With optB88-vdW//rev-vdW-DF2, we obtain for the reaction RuCp2* → Ru(Cp)* + (Cp)* on Ru(10-15) precovered with 11.8 H per nm² (1.69 nm² cell) (remark: the same calculation in rev-vdW-DF2 missed its lab check on clean surfaces' barriers; an adsorbate's ring lies on the surface, and has nearly left its metal) an Ea from the adsorbed reactant of 0.08 eV. With rev-vdW-DF2, we obtain for the reaction cod* → cyclo[CCH2CH2CHCHCH2CH2CH]* + H* on Ir(100) (cod: 1,5-cyclooctadiene) (remark: this method missed its lab check) an Ea from the adsorbed reactant of 0.53 eV and an Ea,app (from the gas-phase reactant) of -2.31 eV. Calculations on MoO₂(CH₃)I(a) → MoO₂I(a) + CH₃(a) on the molybdenum (111) surface with RPBE//rev-vdW-DF2 (remark: the top lies below the separated reactants or products) yield an Ea from the adsorbed reactant of -0.02 eV.